DFT results

Within r2SCAN+rVV10, a single W adatom on Cu(111) with Mn in a quarter of its top layer (remark: not checked against measurements; the search for paths was incomplete; a saddle lies slightly off the traced path; functionals disagree on its spin; the added element's arrangement is assumed) is found to have a minimum activation energy for surface diffusion by hopping of 0.183 eV.